RPBE//r2SCAN+rVV10 predicts that the reaction NH3(g) → NH2* + H* (dissociative adsorption) at the two atoms of one dimer (bare Si and bare Si) on clean Si(001)-2×1 (2.36 nm² cell) (remark: not checked against measurements) has an adsorption energy before reaction (negative if bound) of -1.09 eV and a reaction energy (from the separated reactants to the product) of -1.71 eV.

rev-vdW-DF2//r2SCAN+rVV10 gives the etch step (*O)2SiF2 + SF4(g) → (*O)SiF3 + *OSF3 (SF4 breaking the Si-O back bond; once the site has reacted with 1 HF) on OH-terminated SiO2(101) (α-cristobalite, single silanols, 4.9 OH nm⁻²) (1.63 nm² slab model) (remark: not checked against measurements) an adsorption energy before reaction (negative if bound) of -0.47 eV, a reaction energy (from the separated reactants to the product) of 0.49 eV and a reaction energy (from the separated reactants to the product, at the best site found) of 0.01 eV.

RPBE//r2SCAN+rVV10 predicts that the etch step (*Si)2(*SiCl)GeCl + Cl2(g) → (*Si)2GeCl2 + *SiCl2 (Cl2 breaking the Ge-Si dimer bond) on Si0.5Ge0.5(100)-(2×1) with one Cl per dimer atom (four-coordinate germanium site, initial bond distances 2.16 Å to chlorine and 2.40, 2.41 and 2.46 Å to silicon, 1.22 nm² cell) (remark: not checked against measurements; one random arrangement of the alloy) has an adsorption energy before reaction (negative if bound) of 0.11 eV, a reaction energy (from the separated reactants to the product) of -0.02 eV and a reaction energy (from the separated reactants to the product, at the best site found) of -0.09 eV.